Simulation summary

[scalar-relativistic ωB97M-V] an isolated pair of neutral Se and La atoms, lowest electronic state found, classical scattering by the repulsive part of the potential, by centre-of-mass energy (remark: not checked against measurements): momentum-transfer cross section (at 100 eV) = 5.38 Å², momentum-transfer cross section (at 300 eV) = 3.31 Å², momentum-transfer cross section (at 1000 eV) = 1.79 Å², momentum-transfer cross section (at 3000 eV) = 0.942 Å²
[scalar-relativistic MP2] an isolated pair of neutral B and Zr atoms, lowest electronic state found, classical scattering by the repulsive part of the potential, by centre-of-mass energy (remark: not checked against measurements): momentum-transfer cross section (at 100 eV) = 2.39 Å², momentum-transfer cross section (at 300 eV) = 1.34 Å², momentum-transfer cross section (at 1000 eV) = 0.601 Å², momentum-transfer cross section (at 3000 eV) = 0.252 Å²
[scalar-relativistic CCSD(T)] an isolated pair of neutral Br and Ta atoms, lowest electronic state found, classical scattering by the repulsive part of the potential, by centre-of-mass energy (remark: not checked against measurements; less sure, as one determinant describes the pair poorly): momentum-transfer cross section (at 100 eV) = 4.94 Å², momentum-transfer cross section (at 300 eV) = 3.13 Å², momentum-transfer cross section (at 1000 eV) = 1.75 Å²
[scalar-relativistic ωB97M-V] O + F system (two neutral atoms in free space), lowest-energy state found, classical scattering from the repulsive branch, as a function of c.m. collision energy (remark: not checked against measurements; the basis may hold a barely bound electron too tightly): momentum-transfer cross section (at 100 eV) = 1.32 Å², momentum-transfer cross section (at 300 eV) = 0.750 Å², momentum-transfer cross section (at 1000 eV) = 0.324 Å², momentum-transfer cross section (at 3000 eV) = 0.114 Å²
[scalar-relativistic r2SCAN] Re + Pb system (two neutral atoms in free space), lowest-energy state found, classical scattering from the repulsive branch, as a function of c.m. collision energy (remark: not checked against measurements): momentum-transfer cross section (at 100 eV) = 6.04 Å², momentum-transfer cross section (at 300 eV) = 3.95 Å², momentum-transfer cross section (at 1000 eV) = 2.32 Å², momentum-transfer cross section (at 3000 eV) = 1.35 Å²
[scalar-relativistic PBE0] N + Te system (two neutral atoms in free space), lowest-energy state found, classical scattering from the repulsive branch, as a function of c.m. collision energy (remark: not checked against measurements): momentum-transfer cross section (at 100 eV) = 3.10 Å², momentum-transfer cross section (at 300 eV) = 1.78 Å², momentum-transfer cross section (at 1000 eV) = 0.856 Å², momentum-transfer cross section (at 3000 eV) = 0.379 Å²
[scalar-relativistic r2SCAN] an isolated pair of neutral Nb and Tl atoms, lowest electronic state found, classical scattering by the repulsive part of the potential, by centre-of-mass energy (remark: not checked against measurements): momentum-transfer cross section (at 100 eV) = 5.64 Å², momentum-transfer cross section (at 300 eV) = 3.59 Å², momentum-transfer cross section (at 1000 eV) = 2.06 Å², momentum-transfer cross section (at 3000 eV) = 1.15 Å²
[scalar-relativistic ωB97M-V] Ge + Hf system (two neutral atoms in free space), lowest-energy state found, classical scattering from the repulsive branch, as a function of c.m. collision energy (remark: not checked against measurements): momentum-transfer cross section (at 100 eV) = 4.57 Å², momentum-transfer cross section (at 300 eV) = 2.92 Å², momentum-transfer cross section (at 1000 eV) = 1.65 Å², momentum-transfer cross section (at 3000 eV) = 0.928 Å²
[scalar-relativistic ωB97M-V] Mn + Cd system (two neutral atoms in free space), lowest-energy state found, classical scattering from the repulsive branch, as a function of c.m. collision energy (remark: not checked against measurements): momentum-transfer cross section (at 100 eV) = 4.37 Å², momentum-transfer cross section (at 300 eV) = 2.61 Å², momentum-transfer cross section (at 1000 eV) = 1.41 Å², momentum-transfer cross section (at 3000 eV) = 0.753 Å²
[scalar-relativistic LDA] Rb + Hg system (two neutral atoms in free space), lowest-energy state found, classical scattering from the repulsive branch, as a function of c.m. collision energy (remark: not checked against measurements): momentum-transfer cross section (at 100 eV) = 5.35 Å², momentum-transfer cross section (at 300 eV) = 3.42 Å², momentum-transfer cross section (at 1000 eV) = 1.96 Å², momentum-transfer cross section (at 3000 eV) = 1.07 Å²
[scalar-relativistic r2SCAN] an isolated pair of neutral H and Xe atoms, lowest electronic state found, classical scattering by the repulsive part of the potential, by centre-of-mass energy (remark: not checked against measurements): momentum-transfer cross section (at 100 eV) = 1.34 Å², momentum-transfer cross section (at 300 eV) = 0.598 Å², momentum-transfer cross section (at 1000 eV) = 0.217 Å², momentum-transfer cross section (at 3000 eV) = 0.0699 Å²
[scalar-relativistic MP2] Se + Xe system (two neutral atoms in free space), lowest-energy state found, classical scattering from the repulsive branch, as a function of c.m. collision energy (remark: not checked against measurements): momentum-transfer cross section (at 100 eV) = 5.33 Å², momentum-transfer cross section (at 300 eV) = 3.28 Å²
[scalar-relativistic LDA] S + Au system (two neutral atoms in free space), lowest-energy state found, classical scattering from the repulsive branch, as a function of c.m. collision energy (remark: not checked against measurements): momentum-transfer cross section (at 100 eV) = 4.02 Å², momentum-transfer cross section (at 300 eV) = 2.58 Å², momentum-transfer cross section (at 1000 eV) = 1.41 Å², momentum-transfer cross section (at 3000 eV) = 0.720 Å²
[scalar-relativistic r2SCAN] N + Ti system (two neutral atoms in free space), lowest-energy state found, classical scattering from the repulsive branch, as a function of c.m. collision energy (remark: not checked against measurements): momentum-transfer cross section (at 100 eV) = 1.93 Å², momentum-transfer cross section (at 300 eV) = 1.15 Å², momentum-transfer cross section (at 1000 eV) = 0.526 Å², momentum-transfer cross section (at 3000 eV) = 0.211 Å²
[scalar-relativistic LDA] an isolated pair of neutral H and Se atoms, lowest electronic state found, classical scattering by the repulsive part of the potential, by centre-of-mass energy (remark: not checked against measurements): momentum-transfer cross section (at 100 eV) = 0.901 Å², momentum-transfer cross section (at 300 eV) = 0.393 Å², momentum-transfer cross section (at 1000 eV) = 0.138 Å², momentum-transfer cross section (at 3000 eV) = 0.0438 Å²
[scalar-relativistic ωB97M-V] Si + Os system (two neutral atoms in free space), lowest-energy state found, classical scattering from the repulsive branch, as a function of c.m. collision energy (remark: not checked against measurements): momentum-transfer cross section (at 100 eV) = 3.88 Å², momentum-transfer cross section (at 300 eV) = 2.43 Å², momentum-transfer cross section (at 1000 eV) = 1.28 Å², momentum-transfer cross section (at 3000 eV) = 0.649 Å²
[scalar-relativistic ωB97M-V] Ti + Pd system (two neutral atoms in free space), lowest-energy state found, classical scattering from the repulsive branch, as a function of c.m. collision energy (remark: not checked against measurements): momentum-transfer cross section (at 100 eV) = 3.81 Å², momentum-transfer cross section (at 300 eV) = 2.42 Å², momentum-transfer cross section (at 1000 eV) = 1.36 Å², momentum-transfer cross section (at 3000 eV) = 0.701 Å²
[scalar-relativistic ωB97M-V] Be + Se system (two neutral atoms in free space), lowest-energy state found, classical scattering from the repulsive branch, as a function of c.m. collision energy (remark: not checked against measurements): momentum-transfer cross section (at 100 eV) = 2.05 Å², momentum-transfer cross section (at 300 eV) = 1.06 Å², momentum-transfer cross section (at 1000 eV) = 0.457 Å², momentum-transfer cross section (at 3000 eV) = 0.174 Å²
[scalar-relativistic PBE0] an isolated pair of neutral Ne and Al atoms, lowest electronic state found, classical scattering by the repulsive part of the potential, by centre-of-mass energy (remark: not checked against measurements): momentum-transfer cross section (at 100 eV) = 2.22 Å², momentum-transfer cross section (at 300 eV) = 1.23 Å², momentum-transfer cross section (at 1000 eV) = 0.491 Å², momentum-transfer cross section (at 3000 eV) = 0.196 Å²
[scalar-relativistic Hartree-Fock] F + Cr system (two neutral atoms in free space), lowest-energy state found, classical scattering from the repulsive branch, as a function of c.m. collision energy (remark: not checked against measurements): momentum-transfer cross section (at 100 eV) = 2.25 Å², momentum-transfer cross section (at 300 eV) = 1.25 Å², momentum-transfer cross section (at 1000 eV) = 0.620 Å², momentum-transfer cross section (at 3000 eV) = 0.266 Å²
[scalar-relativistic Hartree-Fock] an isolated pair of neutral C and Pt atoms, lowest electronic state found, classical scattering by the repulsive part of the potential, by centre-of-mass energy (remark: not checked against measurements): momentum-transfer cross section (at 100 eV) = 2.59 Å², momentum-transfer cross section (at 300 eV) = 1.62 Å², momentum-transfer cross section (at 1000 eV) = 0.825 Å², momentum-transfer cross section (at 3000 eV) = 0.386 Å²
[scalar-relativistic PBE0] an isolated pair of neutral V and Nb atoms, lowest electronic state found, classical scattering by the repulsive part of the potential, by centre-of-mass energy (remark: not checked against measurements): momentum-transfer cross section (at 100 eV) = 3.58 Å², momentum-transfer cross section (at 300 eV) = 2.35 Å², momentum-transfer cross section (at 1000 eV) = 1.33 Å², momentum-transfer cross section (at 3000 eV) = 0.669 Å²
[scalar-relativistic MP2] an isolated pair of neutral He and Mo atoms, lowest electronic state found, classical scattering by the repulsive part of the potential, by centre-of-mass energy (remark: not checked against measurements): momentum-transfer cross section (at 100 eV) = 1.61 Å², momentum-transfer cross section (at 300 eV) = 0.811 Å², momentum-transfer cross section (at 1000 eV) = 0.325 Å², momentum-transfer cross section (at 3000 eV) = 0.112 Å²
[scalar-relativistic ωB97M-V] an isolated pair of neutral Ti and Ir atoms, lowest electronic state found, classical scattering by the repulsive part of the potential, by centre-of-mass energy (remark: not checked against measurements): momentum-transfer cross section (at 100 eV) = 3.97 Å², momentum-transfer cross section (at 300 eV) = 2.63 Å², momentum-transfer cross section (at 1000 eV) = 1.53 Å², momentum-transfer cross section (at 3000 eV) = 0.824 Å²